DFT results

r2SCAN+rVV10 predicts that VTe (space group #129) (calculated at 300 K) has a median group speed of heat-carrying modes in the direction of poorest heat conduction of 1.1 km/s and a median heat-carrier lifetime in the least thermally conductive direction of 70 ps.
r²SCAN predicts that Ag3Ga2AlSe6 (space group #82) has a static dielectric constant of 10.
r2SCAN+rVV10 predicts that PtGeS4 (space group C2/m) (at 600 K) has a v_median of heat carriers along the axis of largest κ of 2.9 km/s and a τ_median of heat carriers along the axis of largest κ of 8.9 ps.
HSE06 + spin-orbit coupling gives 2H-CuInO2 (space group #194) an intrinsic Seebeck coefficient at 900 K of -626 μV/K.
r2SCAN+rVV10 gives Rb2CuBr2Cl2 (space group #64) a NN Cu–Cl separation of 2.26 Å, a NN Cu–Br separation of 2.53 Å and a NN Rb–Cl separation of 3.34 Å.
r2SCAN + spin-orbit coupling predicts that holes in Ta2PdSe6 (space group #12) (remark: The undoped crystal's own electrons and holes change the coefficient by 10 μV/K or more up to 10²⁰ per cm³ at 300 K, up to 10²⁰ at 600 K and up to 10²¹ at 900 K, and the second set's often at heavier doping and lower temperature too. Those values, of which some even have their sign reversed, hang on the overlap, and on giving electrons and holes the same relaxation time. r2SCAN can close a real gap. HSE06 gives these bands no gap) has a 600 K Seebeck coefficient when doped to 1e+18 carriers per cubic centimeter of -15 μV/K, a 600 K Seebeck coefficient when doped to 1e+19 carriers per cubic centimeter of -15 μV/K, a 600 K Seebeck coefficient when doped to 1e+20 carriers per cubic centimeter of -12 μV/K and a 600 K Seebeck coefficient when doped to 1e+21 carriers per cubic centimeter of 8 μV/K.
PBEsol+U gives BaV3(BO3)4 (space group P1) an optical permittivity ε_opt of 8.12, a lattice contribution to the static dielectric constant of 9.24, an optical index n of 2.85, a n_max − n_min of 0.767, a sub-bandgap reflectance of 0.231 and a clamped-ion polarisability of 35.0 Å³ per formula unit.
r2SCAN + spin-orbit coupling predicts that holes in BaSrSn (space group #62) (remark: The undoped crystal's own electrons and holes change the coefficient by 10 μV/K or more up to 10¹⁹ per cm³ at 600 K and up to 10²⁰ at 900 K, and the second set's often at heavier doping and lower temperature too. Those values, of which some even have their sign reversed, hang on the gap, and on giving electrons and holes the same relaxation time. r2SCAN usually makes a gap too narrow. HSE06 gives these bands a gap of 0.33 eV) has a peak relaxation-time-normalized power factor at 300 K of 6.1 ×10¹⁰ W/(m K² s), a peak relaxation-time-normalized power factor at 600 K of 11 ×10¹⁰ W/(m K² s) and a peak relaxation-time-normalized power factor at 900 K of 14 ×10¹⁰ W/(m K² s).